Relaxed structures from a DFT study of a Ge vacancy near the interface of HfO2 on Ge(001)

They can include metastable forms and reference structures, such as a clean host or a free molecule. Learned potentials proposed many of the starting structures, and made any amorphous part.

A periodic cell (Ge175H8Hf74O172), relaxed in HSE06:
429
Lattice="11.3521 11.3521 0 -11.3521 11.3521 0 -0.0988 -0.4446 27.7928" pbc="T T T"
Ge 0.356 2.455 0.479
Ge -3.213 5.541 0.507
Ge 5.916 7.949 0.52
Ge -5.495 7.976 0.472
Ge -0.252 8.758 0.467
Ge 0.36 13.794 0.522
Ge -3.148 16.892 0.532
Ge -0.236 20.138 0.453
Ge 3.315 5.014 0.647
Ge -8.681 11.437 0.583
Ge 2.659 11.421 0.628
Ge 5.092 14.604 0.643
Ge -2.543 11.26 0.693
Ge 8.823 11.26 0.67
Ge -6.224 14.609 0.65
Ge 3.289 16.372 0.68
Ge -1.529 7.012 1.678
Ge -4.268 9.784 1.716
Ge 7.121 9.782 1.728
Ge -1.503 18.392 1.694
Ge 1.481 4.086 1.938
Ge 4.243 6.893 1.944
Ge -7.136 12.745 1.925
Ge 4.214 12.738 1.938
Ge 4.221 18.265 1.938
Ge 1.305 9.905 1.979
Ge 1.471 15.436 1.972
Ge -4.391 15.468 2.031
Ge 6.934 15.454 2.018
Ge 1.318 21.283 1.967
Ge -1.241 1.369 2.064
Ge -1.252 12.718 2.09
Ge -0.049 5.596 3.15
Ge -2.866 8.405 3.245
Ge -5.676 11.234 3.196
Ge 5.698 11.227 3.185
Ge -0.053 16.959 3.171
Ge 2.804 8.412 3.252
Ge 8.504 14.09 3.322
Ge -2.842 19.77 3.278
Ge 2.787 19.777 3.258
Ge -2.848 14.099 3.35
Ge 5.642 16.952 3.447
Ge 0.025 11.248 3.54
Ge -11.317 11.264 3.537
Ge -8.556 14.032 3.455
Ge 2.797 14.027 3.461
Ge -5.69 16.948 3.472
Ge 1.377 6.973 4.643
Ge -1.428 4.204 4.682
Ge -7.102 9.844 4.674
Ge 4.275 9.835 4.652
Ge -4.262 12.614 4.694
Ge 7.107 12.604 4.685
Ge -1.432 15.572 4.714
Ge 1.371 18.33 4.658
Ge -4.264 7.039 4.756
Ge 7.101 7.046 4.792
Ge -1.477 9.785 4.761
Ge -7.123 15.491 4.811
Ge 4.229 15.489 4.804
Ge -1.46 21.161 4.789
Ge -9.915 12.676 4.931
Ge 1.436 12.668 4.911
Ge -2.844 5.592 6.123
Ge 2.786 5.593 6.138
Ge -5.702 8.445 6.15
Ge -0.008 8.369 6.114
Ge 5.699 14.037 6.124
Ge -5.662 14.052 6.148
Ge 2.777 16.933 6.128
Ge -0.009 19.723 6.143
Ge -0.037 2.801 6.203
Ge 5.648 8.455 6.174
Ge -8.458 11.221 6.229
Ge -2.87 11.238 6.155
Ge 2.921 11.229 6.171
Ge 8.493 11.259 6.188
Ge -0.03 14.141 6.191
Ge -2.828 16.965 6.188
Ge -4.246 4.127 7.521
Ge -1.426 6.968 7.542
Ge 1.449 9.809 7.485
Ge 4.198 18.353 7.526
Ge -1.442 1.349 7.615
Ge 1.41 4.212 7.612
Ge 4.182 7.02 7.57
Ge -4.27 9.848 7.58
Ge 7.087 9.851 7.602
Ge -7.044 12.675 7.633
Ge -1.447 12.669 7.564
Ge 4.309 12.663 7.601
Ge -4.266 15.504 7.561
Ge 1.411 15.54 7.605
Ge -1.394 18.344 7.627
Ge 1.421 21.128 7.564
Ge -2.801 8.428 8.946
Ge 0.028 11.2 8.905
Ge 5.62 16.885 8.879
Ge -2.822 2.818 9.044
Ge 2.842 2.768 9.006
Ge 5.621 5.582 8.954
Ge 0.02 5.664 9.021
Ge -8.54 8.378 9.017
Ge 2.76 8.439 9.019
Ge 8.536 8.444 9.011
Ge -11.34 11.216 8.965
Ge -5.634 11.244 9.044
Ge 5.695 11.247 9.039
Ge -2.816 14.123 8.99
Ge 2.838 14.083 8.985
Ge 0.027 16.94 9.061
Ge -4.286 6.954 10.207
Ge 7.05 7.02 10.329
Ge 1.426 12.61 10.343
Ge -1.11 9.575 10.371
Ge -7.11 9.81 10.384
Ge 4.197 9.862 10.402
Ge -9.917 12.631 10.36
Ge -4.139 12.642 10.405
Ge 7.135 12.685 10.408
Ge -1.373 15.497 10.444
Ge 4.235 15.533 10.409
Ge -1.336 4.233 10.46
Ge 4.163 4.269 10.457
Ge 1.077 7.354 10.487
Ge 1.419 18.354 10.524
Ge -1.357 21.173 10.473
Ge -2.811 5.77 11.735
Ge -5.658 8.335 11.673
Ge -2.829 17.022 11.721
Ge 0.04 2.649 11.811
Ge 5.585 8.37 11.759
Ge -8.508 11.224 11.811
Ge -2.534 11.225 11.77
Ge 8.598 11.304 11.835
Ge 0.047 13.991 11.816
Ge -5.654 14.094 11.767
Ge 5.656 14.071 11.773
Ge 2.593 5.771 11.883
Ge 2.729 11.194 11.86
Ge 2.821 16.902 11.935
Ge 0.043 19.782 12.018
Ge -3.985 9.662 12.899
Ge -4.052 4.063 12.968
Ge 7.038 9.897 13.035
Ge -4.112 15.456 13.074
Ge 1.45 4.04 13.246
Ge 1.252 9.667 13.202
Ge -6.96 12.564 13.164
Ge 4.157 12.709 13.16
Ge -7.003 6.957 13.257
Ge 4.116 7.061 13.304
Ge 1.345 15.457 13.303
Ge -1.32 1.259 13.373
Ge -9.818 9.867 13.428
Ge -1.263 12.618 13.417
Ge -1.462 18.321 13.352
Ge -2.586 7.659 13.485
Ge -5.202 5.667 14.293
Ge -5.513 16.992 14.287
O -4.123 7.16 14.409
Ge -5.467 10.994 14.361
Ge 5.575 11.231 14.426
Ge -2.355 3.174 14.48
Ge 8.154 8.339 14.512
Ge -2.316 14.589 14.516
Ge -0.565 16.373 14.507
Ge -7.982 8.73 14.646
Ge 3.133 8.949 14.63
Ge -8.558 13.789 14.613
O 6.739 7.196 14.698
Ge 2.621 13.86 14.709
Ge -0.357 4.548 14.757
Ge 0.372 11.323 14.879
Ge -11.043 11.454 14.898
Ge -0.956 6.829 15.188
O -6.737 9.988 15.154
O 4.488 10.065 15.258
O -9.781 12.679 15.45
H -4.736 11.72 15.507
H 6.407 11.937 15.515
O 1.514 12.646 15.507
O 0.45 7.546 15.891
H -0.151 16.638 15.944
O -4.962 5.41 16.023
O -5.519 16.556 16.011
O -3 3.112 16.123
H 0.096 4.03 16.129
O -7.803 14.196 16.116
O 7.934 8.794 16.216
O 3.4 14.184 16.23
O -2.869 14.4 16.18
O 3.047 5.67 16.329
O -8.261 8.384 16.315
O 2.78 8.578 16.296
O -3.425 9.251 16.276
O -0.358 10.658 16.298
O -2.222 6.533 16.444
O 10.907 10.95 16.375
O 3.095 16.962 16.423
Hf -4.276 7.546 16.55
O 0.53 19.559 16.56
O -2.93 17.274 16.695
Hf 6.557 7.136 16.852
O -5.952 8.143 17.206
Hf 1.908 6.986 17.29
O -6.9 11.942 17.335
Hf 1.881 18.332 17.339
Hf -4.136 4.092 17.448
O 4.977 8.041 17.369
O -9.122 10.662 17.365
O 4.348 11.977 17.429
Hf 3.979 4.416 17.54
Hf -7.09 9.832 17.477
Hf 4.129 9.871 17.53
O 2.201 10.727 17.512
O 8.201 11.86 17.538
O 5.618 14.303 17.524
O -5.624 14.394 17.547
Hf -3.938 15.532 17.453
O -3.1 11.914 17.626
Hf -8.838 12.653 17.649
Hf 2.412 12.726 17.716
Hf 3.841 15.708 17.705
O 6.184 10.337 17.901
O 0.167 17.198 17.888
Hf 0.408 21.08 17.88
O 0.259 5.898 17.994
Hf 6.249 12.411 18.03
Hf -5.025 12.522 18.041
O 2.195 3.342 18.059
Hf 8.237 9.823 18.103
O -1.151 8.67 18.237
Hf -3.049 9.897 18.152
Hf 0.376 10.138 18.179
O 2.027 14.707 18.189
Hf -1.701 17.976 18.226
O -5.135 10.399 18.267
O 0.363 12.462 18.25
O -1.397 19.928 18.267
O 5.791 5.625 18.357
Hf -1.534 6.752 18.385
O 0.495 1.231 18.542
O -5.729 5.395 18.46
O -3.549 7.742 18.511
Hf -1.591 1.502 18.581
O 7.615 7.709 18.567
O -3.09 5.303 18.683
Hf -1.559 12.897 18.702
O 2.775 5.71 18.846
O 1.701 8.446 18.833
O -0.936 3.537 18.885
O 7.958 14.059 18.934
O 1.865 19.629 18.861
O -3.38 14.077 18.989
O -0.958 14.876 19.015
O -3.135 16.599 18.997
O 2.672 17.006 18.966
O 9.859 10.836 19.077
Hf 0.887 4.293 19.192
O -1.447 10.862 19.172
Hf 0.799 15.79 19.311
O -7.346 9.866 19.476
O 4.033 9.9 19.589
Hf -4.713 6.475 19.726
O -8.45 12.511 19.713
O -10.452 10.309 19.849
O 2.821 12.559 19.822
Hf 6.681 6.466 19.942
O 5.72 12.26 19.926
O -5.593 12.378 19.909
O -7.149 15.165 19.868
O 4.144 15.093 19.98
O 7.631 10.18 20.054
O 0.92 10.572 20.094
O -3.605 10.165 20.195
O -1.215 17.503 20.204
O -1.287 6.118 20.294
Hf -2.359 4.061 20.366
O -5.414 8.187 20.456
Hf -5.594 10.288 20.547
Hf -2.389 15.417 20.509
Hf 1.012 0.855 20.597
O -1.419 1.518 20.625
O 5.934 8.183 20.585
Hf -8.896 9.155 20.648
O 1.199 2.922 20.748
Hf 2.423 9.197 20.693
Hf 3.318 5.485 20.808
Hf 5.718 10.263 20.76
O -1.253 12.814 20.789
O 1.204 14.394 20.824
O 1.16 5.467 20.948
Hf 4.375 13.411 20.942
Hf -6.96 13.488 20.878
Hf 3.328 16.809 20.898
O -3.673 5.438 21.093
Hf 9.325 10.566 21.095
Hf 1.166 12.36 21.134
O 1.148 16.909 21.085
Hf -1.911 10.549 21.207
O 3.296 7.406 21.29
O -3.617 16.822 21.345
O 3.315 18.746 21.324
O -6.071 5.816 21.458
O 5.268 5.81 21.502
O -0.993 3.935 21.895
O -1.845 8.626 21.937
Hf -0.417 18.185 21.929
O -1.916 20.037 21.856
O -3.382 3.116 21.984
Hf -0.407 6.771 21.974
O 0.872 8.338 22.04
O -7.161 9.62 21.964
O -9.333 10.877 21.966
O -0.999 15.356 21.974
O 0.846 19.748 22.018
O 4.147 9.586 22.088
O -3.368 14.448 22.103
O 2.039 10.792 22.191
O 10.924 11.247 22.214
Hf -6.212 7.81 22.336
O -5.931 11.733 22.275
Hf 5.061 7.777 22.42
O 8.245 11.665 22.412
O 5.347 11.76 22.36
O -8.197 13.14 22.438
O 3.013 13.085 22.407
O 2.969 4.427 22.491
O -0.406 11.09 22.471
O -3.022 11.662 22.493
O -6.06 14.494 22.511
Hf 0.95 3.915 22.55
Hf -4.665 4.57 22.644
O 5.213 14.535 22.622
Hf 0.914 15.362 22.64
O 2.941 15.856 22.635
O -4.61 9.293 22.728
O 6.698 9.361 22.704
Hf -1.767 1.997 22.751
Hf -1.769 13.346 22.827
Hf -4.694 15.916 22.804
O 0.387 13.368 23.198
O -1.887 6.43 23.342
O -4.629 6.768 23.289
O 6.723 6.828 23.347
Hf -7.722 11.266 23.264
O -1.883 17.883 23.317
Hf 0.619 21.273 23.345
O 0.283 2.11 23.37
Hf 3.612 11.26 23.441
O 0.631 5.763 23.482
Hf 0.648 9.752 23.506
Hf -3.023 8.213 23.635
Hf 8.323 8.265 23.605
O 0.532 17.172 23.573
Hf -4.62 11.187 23.818
Hf 6.734 11.208 23.878
Hf -7.568 14.615 23.924
Hf 3.731 14.673 24.045
O -8.902 9.834 24.217
O -6.775 7.55 24.28
O -1.005 20.438 24.342
O -1.949 3.411 24.418
O 4.575 7.514 24.366
O 2.494 9.778 24.361
O -0.986 8.961 24.488
O -1.759 14.794 24.478
O 1.796 3.721 24.626
O -4.129 4.702 24.589
O 4.927 4.769 24.631
O 9.421 12.308 24.615
O -6.383 10.505 24.654
O 5 10.49 24.736
O -1.694 12.363 24.708
O 1.673 15.057 24.682
O -3.954 16.081 24.679
O -3.314 9.946 24.855
O 7.999 9.928 24.881
O -8.298 12.795 24.872
O 2.961 12.791 24.893
O -4.304 12.94 24.876
O 6.841 12.957 24.944
O 4.672 16.134 24.961
Hf -2.016 16.817 25.019
Hf -2.144 5.392 25.054
O -10.998 11.195 25.074
Hf 1.078 1.74 25.2
Hf -5.355 6.341 25.235
O 0.411 11.092 25.187
Hf 0.951 13.048 25.172
Hf 6.109 6.362 25.279
Hf 1.362 5.698 25.442
O -3.317 7.059 25.441
O -3.242 18.461 25.442
Hf 1.368 17.107 25.491
Hf -7.725 8.88 25.552
Hf -1.549 10.549 25.608
Hf 9.794 10.582 25.566
O 2.141 7.473 25.747
Hf 3.632 8.802 25.663
O 2.166 18.878 25.719
Hf 8.439 13.641 25.792
Hf -2.775 13.67 25.843
O -0.456 5.695 26.096
O -0.434 17.152 26.197
O -0.305 2.384 26.641
O -6.155 7.839 26.637
O 5.247 7.811 26.69
O -0.337 13.701 26.689
O -2.82 4.141 26.893
O 2.535 4.89 26.889
H 0.36 7.937 26.971
O -2.731 11.839 27.028
O 8.602 11.855 27.018
H -5.858 13.768 27.031
H 5.452 13.759 27.025
O -2.72 15.484 26.953
O 2.435 16.277 26.969
H 0.403 19.341 26.966
O -8.036 9.981 27.202
O 3.333 9.93 27.292
O -4.674 6.084 27.604
O -1.456 9.676 27.598
O 9.915 9.699 27.562
O 1.527 12.242 27.614
O -9.819 12.257 27.566
O -4.61 17.426 27.609

A periodic cell (Ge175H8Hf74O172, charge -1, net moment 1 μB), relaxed in HSE06:
429
Lattice="11.3521 11.3521 0 -11.3521 11.3521 0 -0.0988 -0.4446 27.7928" pbc="T T T"
Ge -0.261 20.147 0.441
Ge 0.378 2.459 0.504
Ge -5.499 7.957 0.517
Ge 5.886 7.96 0.482
Ge -0.231 8.725 0.494
Ge 0.333 13.756 0.493
Ge -3.166 16.9 0.497
Ge -3.222 5.517 0.559
Ge -8.683 11.422 0.622
Ge 2.639 11.381 0.627
Ge 3.284 16.34 0.61
Ge 3.316 5.003 0.678
Ge -2.523 11.234 0.706
Ge 8.791 11.279 0.683
Ge -6.227 14.601 0.652
Ge 5.103 14.587 0.652
Ge -1.524 6.996 1.702
Ge -4.255 9.77 1.733
Ge 7.099 9.782 1.728
Ge -1.511 18.391 1.678
Ge 4.247 6.898 1.944
Ge -7.125 12.739 1.936
Ge 4.203 12.716 1.922
Ge 1.46 15.426 1.92
Ge 4.191 18.232 1.93
Ge 1.495 4.077 1.978
Ge 1.32 9.874 2.008
Ge -4.381 15.462 2.015
Ge 1.299 21.27 1.973
Ge -1.246 1.379 2.067
Ge -1.255 12.715 2.1
Ge 6.921 15.438 2.059
Ge -0.039 5.592 3.177
Ge -5.663 11.233 3.205
Ge 5.685 11.231 3.2
Ge -0.043 16.96 3.153
Ge -2.849 8.402 3.264
Ge 2.816 8.398 3.284
Ge -2.846 19.765 3.263
Ge 2.781 19.767 3.259
Ge 2.79 14.029 3.437
Ge -2.843 14.102 3.357
Ge 8.513 14.093 3.353
Ge 0.038 11.246 3.545
Ge -11.321 11.268 3.537
Ge -8.534 14.023 3.475
Ge -5.672 16.952 3.46
Ge 5.629 16.952 3.462
Ge -1.419 4.215 4.711
Ge 1.386 6.97 4.673
Ge -7.097 9.838 4.67
Ge 4.273 9.84 4.682
Ge -4.248 12.614 4.707
Ge 7.102 12.609 4.702
Ge -1.413 15.581 4.71
Ge 1.377 18.326 4.672
Ge -4.255 7.038 4.764
Ge -1.459 9.787 4.777
Ge -7.103 15.496 4.811
Ge 4.222 15.482 4.804
Ge -4.238 18.401 4.787
Ge -1.462 21.158 4.776
Ge -9.907 12.671 4.931
Ge 1.448 12.671 4.916
Ge 2.811 5.592 6.145
Ge 0.007 8.379 6.144
Ge -5.676 8.465 6.148
Ge 5.701 14.059 6.144
Ge 2.809 16.943 6.147
Ge -0.007 19.736 6.149
Ge -0.008 2.811 6.205
Ge -2.818 5.622 6.158
Ge 5.671 8.457 6.177
Ge -8.448 11.223 6.228
Ge -2.848 11.244 6.17
Ge 2.911 11.227 6.21
Ge 8.499 11.251 6.18
Ge -5.646 14.059 6.154
Ge -0.011 14.155 6.192
Ge -2.817 16.97 6.187
Ge -4.244 4.17 7.537
Ge -7.107 7.028 7.538
Ge -1.436 1.356 7.577
Ge 1.425 4.228 7.622
Ge -1.393 6.992 7.601
Ge 4.207 7.032 7.563
Ge -9.929 9.798 7.575
Ge -4.232 9.835 7.598
Ge 1.444 9.804 7.551
Ge 7.1 9.861 7.613
Ge -7.022 12.668 7.631
Ge -1.417 12.679 7.569
Ge 4.324 12.667 7.618
Ge -4.244 15.505 7.571
Ge 1.449 15.541 7.611
Ge -1.4 18.365 7.633
Ge -5.656 5.623 8.941
Ge -0.002 -0.098 8.964
Ge -2.805 2.821 8.998
Ge 2.876 2.777 8.988
Ge 5.635 5.585 8.95
Ge -8.5 8.417 9.009
Ge 2.764 8.372 9.035
Ge -2.742 8.481 9.018
Ge 8.533 8.464 9.045
Ge -5.598 11.246 9.042
Ge -0.006 11.204 8.956
Ge -2.809 14.108 8.995
Ge 2.882 14.096 9.018
Ge 0.051 16.961 9.026
Ge 0.071 5.676 9.067
Ge 5.719 11.256 9.06
Ge 1.429 1.334 10.335
Ge -4.187 7.017 10.339
Ge 1.439 12.608 10.347
Ge -1.37 4.238 10.419
Ge 7.05 7.012 10.361
Ge -7.066 9.833 10.405
Ge 4.193 9.85 10.368
Ge -4.117 12.621 10.441
Ge 7.154 12.742 10.403
Ge -1.332 15.498 10.391
Ge 4.29 15.593 10.405
Ge 4.23 4.232 10.462
Ge -1.111 9.629 10.524
Ge 9.965 9.892 10.499
Ge 1.433 18.398 10.47
Ge 1.126 7.327 10.609
Ge -2.767 17.001 11.686
Ge 0.034 2.717 11.777
Ge 2.619 5.643 11.823
Ge -2.664 5.799 11.834
Ge -5.608 8.412 11.768
Ge 5.607 8.433 11.78
Ge 2.8 11.212 11.843
Ge -8.504 11.298 11.753
Ge 0.082 14.023 11.789
Ge -5.611 14.068 11.769
Ge 5.774 14.204 11.786
Ge -2.572 11.24 11.873
Ge 8.581 11.403 11.898
Ge 2.819 16.954 11.875
Ge 0.08 19.854 11.954
Ge 4.174 12.835 12.996
Ge -3.891 15.292 13.03
Ge -3.978 4.158 13.105
Ge -4.164 9.893 13.133
Ge 6.968 10.005 13.083
Ge 4.271 6.834 13.181
Ge -7.068 7.019 13.221
Ge -1.062 7.271 13.21
Ge -7.117 12.722 13.171
Ge 1.379 15.497 13.242
Ge 1.297 4.161 13.284
Ge -1.395 18.367 13.253
Ge -1.289 1.412 13.403
Ge -9.817 9.98 13.36
Ge -1.088 12.578 13.427
Ge 2.374 9.778 13.94
Ge -5.238 16.868 14.158
Ge -5.377 5.67 14.307
Ge 8.237 8.422 14.375
Ge -5.753 11.183 14.444
Ge 5.354 11.304 14.386
Ge -0.567 5.204 14.488
O 6.944 7.133 14.519
Ge -0.483 16.457 14.455
Ge 2.701 2.631 14.631
Ge -2.2 3.345 14.619
Ge -2.983 8.29 14.566
Ge -8.053 8.802 14.599
Ge 2.732 13.971 14.629
Ge -2.093 14.554 14.564
O -4.497 7.233 14.743
Ge 0.341 0.224 14.896
Ge 0.669 11.412 14.927
O 3.986 10.312 15.057
O -6.881 10.038 15.262
Ge 3.723 7.38 15.495
O 1.61 1.425 15.573
H -5.01 11.914 15.588
H 6.155 11.915 15.558
O 1.678 12.838 15.662
O 3.904 14.602 15.701
H -0.003 5.34 15.9
O -7.63 14.618 15.875
O -5.289 16.558 15.927
H -0.015 16.783 15.861
O -5.403 5.237 16.04
O 8.006 8.822 16.107
O -8.642 8.476 16.18
O -2.653 3.043 16.316
O -3.253 8.825 16.294
O -0.279 10.809 16.268
O 10.871 10.964 16.315
O -2.649 14.445 16.259
O 3.143 17.121 16.281
O 3.163 5.921 16.388
O 2.558 8.411 16.361
O 5.021 8.095 16.502
O -2.751 17.392 16.62
O -2.843 5.96 16.745
Hf 6.817 7.105 16.672
Hf -4.683 7.139 16.855
O -0.126 7.911 17.091
O -6.288 8.092 17.23
O 0.296 19.376 17.237
Hf 4.003 9.922 17.325
O 4.193 12.006 17.338
O -7.098 11.943 17.407
Hf -3.834 15.539 17.439
Hf 4.109 15.797 17.351
Hf 2.076 18.327 17.446
Hf -3.844 4.194 17.475
O -9.31 10.603 17.465
O 5.809 14.384 17.488
Hf 4.051 4.343 17.576
Hf 1.639 6.926 17.584
O 2.055 10.6 17.585
O 8.058 11.898 17.551
O -3.315 11.985 17.607
O -5.573 14.422 17.57
Hf -7.351 9.712 17.686
O 6.011 10.319 17.754
Hf -8.994 12.549 17.805
O 0.432 17.03 17.839
Hf 6.122 12.46 17.922
Hf 2.297 12.604 17.912
O 2.372 14.634 17.897
O 2.234 3.271 17.97
O 0.171 5.61 18.021
Hf 0.198 9.755 17.984
Hf -5.231 12.452 18.031
Hf 0.134 21.26 17.996
Hf -3.251 9.902 18.108
Hf 8.068 9.86 18.06
O -5.212 10.341 18.096
Hf -1.327 18.087 18.057
O 5.746 5.682 18.27
Hf -1.588 6.73 18.293
O -5.49 5.644 18.376
O 7.294 7.894 18.43
O -1.653 20.027 18.36
O 0.408 1.122 18.62
Hf -1.719 1.56 18.607
O -3.671 7.748 18.574
Hf -1.657 12.979 18.634
O -1.47 10.897 18.664
O 0.421 12.697 18.658
O 2.737 5.608 18.848
O -8.684 8.34 18.81
O 2.901 16.923 18.831
O -0.876 14.969 18.928
O -3.066 16.78 18.871
O -0.922 3.449 18.973
O -3.054 5.264 19.005
O 1.654 8.266 19.004
O 7.988 14.107 19.026
O -3.284 14.244 19.012
O -1.39 8.618 19.125
O 9.78 10.89 19.068
Hf 1.048 15.578 19.113
Hf 0.918 4.136 19.245
O 3.933 9.761 19.41
O -7.19 10.09 19.723
Hf 6.683 6.537 19.827
O 5.609 12.24 19.811
O -8.528 12.471 19.812
O -7.174 15.083 19.849
O -10.445 10.142 19.871
O 2.78 12.405 19.904
Hf -4.58 6.472 19.957
O 7.506 10.245 20.011
O 0.564 10.337 20.034
O -5.552 12.351 19.966
O 4.25 15.052 19.994
O -1.116 17.734 20.037
O -1.184 6.049 20.242
O -3.482 10.233 20.159
Hf -2.244 15.631 20.389
Hf -2.309 4.049 20.496
O 5.862 8.2 20.533
O -5.341 8.207 20.596
Hf 5.564 10.255 20.626
Hf 0.891 0.749 20.694
O -1.458 1.506 20.692
Hf -8.752 9.139 20.715
Hf 2.353 9.145 20.718
Hf -1.553 9.968 20.73
O -1.327 12.79 20.66
O 1.199 14.3 20.736
O 1.151 2.787 20.817
Hf 3.338 5.437 20.828
Hf -5.459 10.302 20.832
Hf 3.414 16.77 20.818
Hf 0.87 12.292 20.902
Hf -6.971 13.424 20.949
O 1.293 16.815 20.851
O 1.219 5.329 20.954
Hf 4.384 13.394 20.985
Hf 9.194 10.558 21.109
O -3.552 16.963 21.238
O 3.253 7.37 21.302
O -3.546 5.457 21.36
O 5.304 5.811 21.409
O 3.365 18.7 21.362
O -5.998 5.783 21.484
O -1.925 8.367 21.909
O -0.873 15.846 21.852
Hf -0.368 18.053 21.881
O -2.027 20.075 21.866
O -0.943 3.98 22.012
Hf -0.457 6.636 21.99
O 0.773 8.291 22
O 4.053 9.589 21.986
O -9.354 10.858 22.018
O -3.209 14.56 21.959
O 0.855 19.686 22.017
O -3.368 3.085 22.083
O -7.176 9.558 22.135
O 1.875 10.833 22.08
O 10.884 11.156 22.184
O -0.652 10.955 22.304
O 5.285 11.707 22.271
Hf -6.229 7.761 22.437
Hf 5.061 7.778 22.387
O -6.005 11.724 22.375
O 8.196 11.651 22.45
O 3.038 4.406 22.524
O -8.188 13.142 22.52
O 3.069 13.121 22.482
O -6.008 14.523 22.529
Hf 0.949 15.322 22.503
O 2.978 15.787 22.544
Hf 1.014 3.85 22.602
O -3.291 11.703 22.567
O 5.251 14.468 22.636
O 6.615 9.312 22.709
Hf -1.953 13.078 22.686
Hf -4.594 15.943 22.654
Hf -1.776 1.978 22.824
Hf -4.662 4.521 22.774
O -4.64 9.292 22.786
O 0.252 13.315 22.99
O 6.692 6.787 23.306
O -1.816 17.897 23.336
Hf 0.577 21.181 23.346
O 0.278 2.053 23.407
O -4.643 6.737 23.398
Hf 0.55 9.744 23.434
Hf -7.781 11.248 23.374
Hf 3.496 11.248 23.372
O 0.696 5.715 23.491
O -1.858 6.375 23.458
O 0.754 17.189 23.451
Hf 8.303 8.236 23.607
Hf -3.022 8.162 23.695
Hf 6.65 11.159 23.836
Hf -4.646 11.172 23.965
Hf -7.524 14.596 24
Hf 3.687 14.596 24.001
O 2.427 9.684 24.217
O 4.546 7.495 24.32
O -8.969 9.79 24.282
O -6.809 7.499 24.356
O -1.781 14.746 24.409
O -1.059 20.421 24.359
O -1.96 3.384 24.478
O -1.043 8.929 24.45
O 1.83 3.666 24.645
O 9.357 12.308 24.65
O 1.603 14.985 24.556
O -4.013 16.054 24.558
O -4.126 4.632 24.722
O -6.447 10.463 24.744
O 4.885 10.487 24.671
O -1.671 12.309 24.677
O 4.811 4.744 24.866
O -3.335 9.902 24.928
O 7.941 9.915 24.861
O 2.789 12.708 24.863
O -8.283 12.753 24.942
O 6.752 12.912 24.91
O 4.691 16.1 24.852
O -4.314 12.915 25.002
Hf 0.78 13.047 24.997
Hf -2.064 16.766 24.988
O 0.382 11.036 25.095
O -11.055 11.174 25.08
Hf 1.078 1.691 25.25
Hf -2.133 5.355 25.156
Hf -5.372 6.296 25.317
Hf 6.048 6.323 25.253
Hf 1.395 17.072 25.405
O -3.278 18.403 25.418
Hf 1.387 5.667 25.46
O -3.315 7.028 25.507
Hf -7.758 8.846 25.609
Hf 3.588 8.804 25.607
Hf -1.553 10.508 25.629
Hf 9.738 10.575 25.57
O 2.138 7.45 25.756
Hf 8.315 13.637 25.791
Hf -2.709 13.656 25.835
O 2.141 18.836 25.785
O -0.425 5.672 26.134
O -0.415 17.084 26.071
O 5.215 7.816 26.647
O -0.384 13.645 26.648
O -0.249 2.403 26.663
O -6.169 7.811 26.683
O 2.495 16.153 26.842
O 2.487 4.863 26.941
O -2.747 15.51 26.885
H 0.347 19.328 26.942
O -2.81 4.09 26.968
H 0.385 7.906 27
O -2.683 11.803 27.029
O 8.539 11.865 27.025
H -5.869 13.76 27.032
H 5.498 13.754 27.038
O 3.276 9.931 27.227
O -8.043 9.941 27.258
O -4.693 6.048 27.636
O -1.43 9.645 27.615
O 9.877 9.712 27.562
O -9.82 12.228 27.584
O -4.64 17.427 27.587
O 1.445 12.147 27.652
